With rVV10, we obtain for rhombohedral MgPt3Se8 (R-3m, No. 166) a formation energy of -0.4 eV per atom. With PBEsol, we obtain for tetragonal BaLaCoS4 (I4mm, No. 107) a calculated band gap of 0.0 eV. Calculations on Sn4GeTe5 (I4) with SevenNet-l3i5 (machine-learned potential) yield a volume of 32 Å³ per atom. With PBEsol, we obtain for trigonal Sn6STe5 (P-3m1, No. 164) (ε_biax = -3% in the (10-10) plane) a volume of 29 Å³ per atom. Calculations on monoclinic Cu2ZnSnSeTe3 (Cm, No. 8) (ε_biax = +3% in the (001) plane) with r2SCAN yield a volume of 28 Å³ per atom. Calculations on orthorhombic CuAl2 (Cmmm, No. 65) with r2SCAN yield a resistivity at 300 K of 5 μΩ cm. As measured, CuAl2 (body-centered tetragonal, I4/mcm) has a resistivity of 8 μΩ cm. With PBEsol, we obtain for RbLaTl2Br6 (R3) a volume of 40 Å³ per atom. Calculations on rhombohedral Sr3CuAg2As3 (R32, No. 155) (ε_biax = -1% in the (10-10) plane) with r2SCAN yield a density of states within about 0.2 eV of the Fermi level of 0.127 states/eV per atom, an energy relative to the unstrained cell of 1.787 meV/atom and a mean in-plane stress, positive in tension of -1.203 GPa. With r2SCAN, we obtain for hexagonal NbW3CN3 (P-6m2, No. 187) a formation energy of -0.5 eV per atom. Calculations on tetragonal Zr8In (I4/mmm, No. 139) with HSE06 yield a calculated band gap of 0.0 eV. With PBEsol, we obtain for monoclinic In5Ga (C2/m, No. 12) a bulk modulus of 47 GPa. Calculations on LaTa2Ir2 (I4/mmm) with WC yield a volume of 21 Å³ per atom.